compound, symmetry, case, method, remark, result
RhPd3Te6, "R3, #146", "substitutional Br on the Te site (site 2 of 2), 1 in 18", PBEsol, -, electronic density of states near the Fermi level (within about 0.4 eV) 0.525 states/eV per atom
ordered LaSe0.8S0.2(100), "I4/mmm, #139", 4.2 Å film, PBEsol, -, electronic density of states near the Fermi level (within about 0.2 eV) 1.489 states/eV per atom
Zr3PdPt3As4, "Cm, #8", -, r2SCAN, -, mean atomic volume 20.7 A^3/atom
CrCuAl2, "P4/mmm, #123", "substitutional Mn on the Cr site, 1 in 8", SevenNet-l3i5 (machine-learned potential), doubtful: it relaxed to a cell whose proportions differ from the given one's by over 8%, substitution energy -0.50 eV
In2AlAs3, C2221, "(110) surface, 11.3 Å film", PBEsol, -, surface energy σ 0.83 J/m^2
ordered Hg0.25Zn0.75S(11-20), "P3m1, #156", 5.8 Å film, r2SCAN, -, conduction band minimum below the vacuum level 3.85 eV
Hf3Cu, "P4/mmm, #123", -, HSE06, doubtful: it includes the strain energy of another functional's geometry, enthalpy of formation -0.04 eV atom⁻¹
Au6CuAl2, "Fmmm, #69", -, PBEsol, without LO-TO splitting, highest-frequency Γ mode without LO–TO splitting 279 cm⁻¹
LiYF4, I41/a, "(101) surface, 9.3 Å film", HSE06, doubtful: the cell's symmetry or starting geometry may have kept it from a lower structure, surface energy σ 1.00 J/m^2
MnFe2Rh9, "P4/mmm, #123", "neutral missing Fe atom, 48-atom cell", PBEsol, not the ground state, electronic density of states near the Fermi level (within about 0.4 eV) 1.258 states/eV per atom; spin polarization near E_F 26.78 %; maximum local spin moment 2.881 μ_B
ordered W1.5Mo1.5Al(10-10), "R32, #155", 10.1 Å film, r2SCAN, -, ⟨d_NN⟩ 2.536 Å; separation of the film's two opposite outermost atomic planes 8.677 Å; minimum interatomic distance 2.440 Å
Mg3Y2Cu, P63/mmc, "(10-10) surface, 10.2 Å film", r²SCAN+SOC, -, vacuum work function 3.35 eV
CaRhFeAs2, "F222, #22", -, LDA, -, electronic density of states near the Fermi level (within about 0.4 eV) 0.695 states/eV per atom
LiAuH2, R-3m, "(11-20) surface, 7.8 Å film", optB86b-vdW, -, VBM depth below vacuum 5.06 eV
Cs3AuGe4(100), "Pmmn, #59", 10.7 Å film, HISS, -, conduction band minimum below the vacuum level 2.11 eV
Mo4GaGeC2(11-20), "P-6m2, #187", 4.6 Å film, LDA, -, electronic density of states near the Fermi level (within about 0.2 eV) 0.720 states/eV per atom
Pb2CdSnSe4(11-20), "R3m, #160", 10.5 Å film, revTPSS, -, calculated direct band gap 0.696 eV
Ca3Ta3WN8, "R-3m, #166", "substitutional O on the N site (6-fold site), 1 in 16", HSE12s, -, electronic density of states near the Fermi level (within about 0.4 eV) 0.323 states/eV per atom
DyNi2Ge2(100), "I4/mmm, #139", 8.1 Å film, r2SCAN, doubtful, electronic density of states near the Fermi level (within about 0.2 eV) 0.950 states/eV per atom
WTiMo2S8, "Pmm2, #25", "neutral missing S atom (next to 2 Mo and 1 W), 24-atom cell, from the pure elements", r²SCAN+D3(BJ), -, energy of formation 3.60 eV
BaSrPtGe, R3m, "(11-20) surface, 11.0 Å film", PBEsol, -, electronic density of states near the Fermi level (within about 0.2 eV) 0.853 states/eV per atom
Ti3Ni5, "P4/mmm, #123", -, SevenNet-l3i5 (machine-learned potential), -, mean atomic volume 12.5 A^3/atom
Tl2ZrBr6, "R-3, #148", "nanosheet, 3 layers", HISS+SOC, -, calculated energy band gap 3.99 eV
Sc2ZrN2, "R-3m, #166", -, r2SCAN, -, electronic density of states near the Fermi level (within about 0.4 eV) 0.516 states/eV per atom
Ba2RuIrGa6, Fm-3m, "Au substituting for Ru, 1 in 4", HISS, -, electronic density of states near the Fermi level (within about 0.4 eV) 0.253 states/eV per atom
Cs2NiP2S6, "P2_1/c, #14", "neutral P antisite on the Ni site, 44-atom cell", r²SCAN50, -, calculated widest band gap in the vicinity of the Fermi level 5.145 eV; calculated E_LUMO − E_HOMO 5.145 eV; net spin magnetic moment per cell 5 μ_B; maximum local spin moment 1.778 μ_B
La2Fe2Al2C(010), "C2/m, #12", 8.4 Å film, MACE-MPA-0 (machine-learned potential), -, surface energy σ 1.18 J/m^2
KTaO3, Pm-3m, "Ra substituting for K, 1 in 8", r2SCAN, doubtful, substitution energy -1.07 eV
Sc4Ni5Zn(110), "P4/mmm, #123", 4.4 Å film, HSE06, -, calculated energy band gap 0.00 eV
Ge2N2O, "Cm, #8", "substitutional Cd on the Ge site, 1 in 12", PBEsol, -, net spin magnetic moment per cell 2 μ_B; maximum local spin moment 0.410 μ_B
NbRh2Zn, "I4/mmm, #139", -, r²SCAN+D3(BJ)-ATM, -, mean atomic volume 14.5 A^3/atom
Y2HfN3, "P-3m1, #164", -, r2SCAN, -, unit-cell parameter a 3.347 Å; c lattice constant 8.300 Å